Simulation summary

## interstitial H in amorphous Ga-Zn-O with an Ga/Zn atomic ratio of 1/2, averaged over 7 sites with the hydroxyl O coordinated by 1 Ga and 1 Zn, E$_F$ at the CBM, referenced to ½H$_2$
HSE06 results
remark: a learned potential made the glass; not checked against measurements
defect formation energy, q = +1: -0.34 eV

## Mo(110) with adsorbed cyclo-C(CH$_3$)CH$_2$CH$_2$CH$_2$CH$_2$CH$_2$
r2SCAN+rVV10//rev-vdW-DF2 results
remark: the same calculation in rev-vdW-DF2 missed its lab check
formation energy ΔE$_f$ with respect to gaseous CH$_4$ and H$_2$: 4.73 eV

## MoH$_2$ on Mo/N-terminated β-Mo$_2$N(001)
r2SCAN+rVV10//rev-vdW-DF2 results
remark: the same calculation in rev-vdW-DF2 missed its lab check
energy of formation from Mo(s) and H$_2$(g): 0.35 eV

## adsorbed C atom on CO-precovered Ru(0001), CO precoverage 3.9 × 10¹⁴ cm⁻², slab area 1.02 × 10⁻¹⁴ cm² per cell
RPBE//rev-vdW-DF2 results
remark: the same calculation in rev-vdW-DF2 missed its lab check on clean surfaces
formation energy ΔE$_f$ with respect to gaseous CH$_4$ and H$_2$: 1.70 eV
weakening of adsorption relative to the clean surface (positive if weaker): 0.24 eV

## CCN adsorbed on the Si-terminated (112) surface of tetragonal WSi$_2$
rev-vdW-DF2 results
remark: this method missed its lab check
reaction energy to form it from the gases CH$_4$, NH$_3$ and H$_2$: 3.53 eV

## Rh(cyclo[C(CH$_2$)CHCHCHCH]) on the Rh(111) surface
r2SCAN+rVV10//rev-vdW-DF2 results
remark: the same calculation in rev-vdW-DF2 missed its lab check; the slab's lower magnetic state isn't used
E$_{form}$ (ref. Rh(s), CH$_4$(g), H$_2$(g)): 6.22 eV

## substitutional nitrogen impurity (N_O) in amorphous InGaZnO$_4$, O site, d(O–Ga) = 1.85, 1.86 Å and d(O–Zn) = 2.11 Å in the pristine structure, E$_F$ = E$_{CBM}$, chemical potentials from ½N$_2$ and ½O$_2$
HISS results
remark: a learned potential made the glass; not checked against measurements, and a related check on crystals missed; one site in one model
defect formation energy, q = -1: 3.42 eV

## star-C4 adsorbed on Ir(111), star-C4: three bare carbon atoms around a fourth
optB88-vdW//rev-vdW-DF2 results
remark: the same calculation in rev-vdW-DF2 missed its lab check
formation energy ΔE$_f$ with respect to gaseous CH$_4$ and H$_2$: 7.44 eV

## NH adsorbed on the Si-terminated (112) surface of tetragonal MoSi$_2$
optB88-vdW//rev-vdW-DF2 results
remark: the same calculation in rev-vdW-DF2 missed its lab check
formation energy ΔE$_f$ with respect to gaseous NH$_3$ and H$_2$: -0.67 eV

## self-trapped-hole peroxide state (q = +2) in a-In-Ga-Zn-O with In:Ga:Zn = 5:1:6, on atoms within a few Å of an O site at the top of the valence band, originally bonded to Zn at 1.99 Å, Zn at 2.01 Å, In at 2.10 Å, Zn at 2.17 Å, Fermi level at the conduction band minimum, against the perfect film
HSE06 results
remark: a learned potential made the glass; not checked against measurements, and a related check on crystals missed; one site in one model
defect formation energy, q = +2: 3.26 eV

## interstitial O in amorphous In-Ga-O with an In/Ga atomic ratio of 3/1, site relaxing to a peroxide at q = 0, d(O–In) = 2.12, 2.24 Å on the first O and 2.20, 2.28 Å on the second, E$_F$ = E$_{CBM}$, μ_O = ½E(O$_2$)
HISS results
remark: a learned potential made the glass; not checked against measurements, and a related check on crystals missed; one site in one model
defect formation energy, q = 0: 0.85 eV
defect formation energy, q = -2: -0.94 eV

## CH3CH(C)NCHCNCCH2 adsorbed on Ni(111)
r2SCAN+rVV10//rev-vdW-DF2 results
remark: the same calculation in rev-vdW-DF2 missed its lab check
reaction energy to form it from the gases CH$_4$, NH$_3$ and H$_2$: 10.16 eV

## Ti(CH3) adsorbed on N/Ti-terminated TiN(100)
r2SCAN+rVV10//rev-vdW-DF2 results
remark: the same calculation in rev-vdW-DF2 missed its lab check
E$_{form}$ (ref. Ti(s), CH$_4$(g), H$_2$(g)): 1.74 eV

## CN on Si-terminated MnP-type RhSi(011), axes b < a < c
RPBE//rev-vdW-DF2 results
remark: the same calculation in rev-vdW-DF2 missed its lab check
reaction energy to form it from the gases CH$_4$, NH$_3$ and H$_2$: 2.70 eV

## CH$_2$N adsorbed on CoSi(100) exposing both Co and Si atoms
r2SCAN+rVV10//rev-vdW-DF2 results
remark: the same calculation in rev-vdW-DF2 missed its lab check; the slab's lower magnetic state isn't used
reaction energy to form it from the gases CH$_4$, NH$_3$ and H$_2$: 1.36 eV

## N-for-O substitution in amorphous Ga-Zn oxide with 1 Ga to every 5 Zn, n-type limit (E$_F$ at the CBM), ½N$_2$ and ½O$_2$ reservoirs, O site with pre-defect bonds to Zn of 1.85, 1.94, 2.02 and 2.44 Å
HISS results
remark: a learned potential made the glass; not checked against measurements, and a related check on crystals missed; a single hole may be bound too weakly; one site in one model; includes a lasting rearrangement of the glass
defect formation energy, q = 0: 4.26 eV